Calculated properties

| compound | case | functional | remark | result |
|---|---|---|---|---|
| transformation of Ti(OH)₂(OOH)(NHTi(OH)₃) into Ti(OH)₂(OOH)(OP(O)(OH)₂) by aqueous H₃PO₄ with release of Ti(OH)₃(NH₂) | non-ionized species at 1 mol·L⁻¹ in pure water, solvent not modeled explicitly | ωB97M-V/C-PCM//B3LYP-D4 | checked against only a few measurements | reaction free energy at 25 °C -76.3 kJ mol⁻¹ |
| the aqueous reaction HCl + Ti(OH)3(OTiF3) → TiF3Cl + Ti(OH)4 | undissociated molecules at 1 mol/L in pure water, no explicit solvent | LC-ωPBE-D3(BJ)/SMD//B3LYP-D4 | checked against only a few measurements | reaction free energy at 25 °C 20.9 kJ mol⁻¹ |
| solution-phase reaction HBr + In(OH)₂(AsH₂)(H₂O) → AsH₃ + InBr(OH)₂(H₂O) (solvent: water) | non-ionized species at 1 mol·L⁻¹ in pure water, solvent not modeled explicitly | LC-ωPBE-D3(BJ)/SMD//B3LYP-D4 | checked against only a few measurements | reaction free energy at 25 °C -65.8 kJ mol⁻¹ |
| the aqueous reaction CH3C(O)OOH + H13FSi9 (SMILES F[Si]12[SiH2][SiH]3[SiH2][SiH]([SiH2][SiH]1[SiH2]3)[SiH2]2) → CH3COOH + H13FOSi9 (SMILES F[Si]12O[SiH2][SiH]3[SiH2][SiH]([SiH2][SiH]1[SiH2]3)[SiH2]2) | undissociated molecules at 1 mol/L in pure water, no explicit solvent | DLPNO-CCSD(T)/CBS//B3LYP-D4 plus ωB97M-V/SMD solvation | checked against only a few measurements | reaction free energy at 25 °C -514.6 kJ mol⁻¹ |
| aqueous reaction HF + H14OSi9 (SMILES O[Si]12[SiH2][SiH]3[SiH2][SiH]([SiH2][SiH]1[SiH2]3)[SiH2]2) → H15FOSi9 (SMILES O[Si]1(F)[SiH2][SiH]2[SiH2][SiH2][SiH2][SiH]([SiH2]2)[SiH2]1) | non-ionized species at 1 mol·L⁻¹ in pure water, solvent not modeled explicitly | r2SCAN-D4/SMD//B3LYP-D4 | checked against only a few measurements; the continuum hydrates HF too weakly | reaction free energy at 25 °C -102.9 kJ mol⁻¹ |
| solution-phase reaction SiHF(SiH₃)₂ + H₂O₂ → H₂O + SiF(OH)(SiH₃)₂ (solvent: water) | non-ionized species at 1 mol·L⁻¹ in pure water, solvent not modeled explicitly | ωB97M-V/C-PCM//B3LYP-D4 | checked against only a few measurements | reaction free energy at 25 °C -430.2 kJ mol⁻¹ |
| the aqueous reaction H2O + SiF2(OH)(CH2SiH3) → SiH3(CH3) + SiF2(OH)2 | undissociated molecules at 1 mol/L in pure water, no explicit solvent | ωB97M-V/C-PCM//B3LYP-D4 | checked against only a few measurements | reaction free energy at 25 °C -95.6 kJ mol⁻¹ |
| solution-phase reaction HOCl + Ge(OH)₂(SiH₃)₂ → HCl + Ge(OH)₂(SiH₃)(OSiH₃) (solvent: water) | non-ionized species at 1 mol·L⁻¹ in pure water, solvent not modeled explicitly | r2SCAN-D4/SMD//B3LYP-D4 | checked against only a few measurements | reaction free energy at 25 °C -367.1 kJ mol⁻¹ |
| solution-phase reaction SiH₃F + H₂O₂ → H₂O + SiH₂F(OH) (solvent: water) | non-ionized species at 1 mol·L⁻¹ in pure water, solvent not modeled explicitly | ωB97M-V/SMD//B3LYP-D4 | checked against only a few measurements | reaction free energy at 25 °C -443.2 kJ mol⁻¹; Δ_rE (electronic) -460.8 kJ mol⁻¹ |
| the aqueous reaction CH3C(O)OOH + Si(GeH3)(SiH3)2(SiH2OH) → CH3COOH + Si(GeH3)(SiH3)2(OSiH2OH) | undissociated molecules at 1 mol/L in pure water, no explicit solvent | ωB97M-V/C-PCM//B3LYP-D4 | checked against only a few measurements | reaction free energy at 25 °C -502.8 kJ mol⁻¹ |
| solution-phase reaction SiF₃(SiH₃) + H₂O₂ → SiF₃(OSiH₃) + H₂O (solvent: water) | non-ionized species at 1 mol·L⁻¹ in pure water, solvent not modeled explicitly | LC-ωPBE-D3(BJ)/SMD//B3LYP-D4 | checked against only a few measurements | reaction free energy at 25 °C -523.2 kJ mol⁻¹ |
| the aqueous reaction H2O + SiF(OH)2(NHSiH3) → SiH3(NH2) + SiF(OH)3 | undissociated molecules at 1 mol/L in pure water, no explicit solvent | PBE0-D3(BJ)/SMD//B3LYP-D4 | checked against only a few measurements | reaction free energy at 25 °C -33.5 kJ mol⁻¹ |
| solution-phase reaction HOCl + SiH₂(GeH₃)₂ → HCl + SiH₂(GeH₃)(OGeH₃) (solvent: water) | non-ionized species at 1 mol·L⁻¹ in pure water, solvent not modeled explicitly | r2SCAN-D4/SMD//B3LYP-D4 | checked against only a few measurements | reaction free energy at 25 °C -325.9 kJ mol⁻¹ |
| the aqueous reaction H2O + SiH(OH)(SiH3)2 → SiH(OH)2(SiH3) + SiH4 | undissociated molecules at 1 mol/L in pure water, no explicit solvent | LC-ωPBE-D3(BJ)/SMD//B3LYP-D4 | checked against only a few measurements | reaction free energy at 25 °C -95.6 kJ mol⁻¹ |
| solution-phase reaction H₂O₂ + SiH(OH)(SiH₃)₂ → H₂O + SiH(OH)(SiH₃)(OSiH₃) (solvent: water) | non-ionized species at 1 mol·L⁻¹ in pure water, solvent not modeled explicitly | r2SCAN-D4/SMD//B3LYP-D4 | checked against only a few measurements | reaction free energy at 25 °C -514.3 kJ mol⁻¹ |
| aqueous-phase reaction between HF and Hf(NH₂)₃(NHHf(NH₂)₃) producing HfF(NH₂)₃ and Hf(NH₂)₄ | non-ionized species at 1 mol·L⁻¹ in pure water, solvent not modeled explicitly | ωB97M-V/C-PCM//B3LYP-D4 | checked against only a few measurements | reaction free energy at 25 °C -110.5 kJ mol⁻¹ |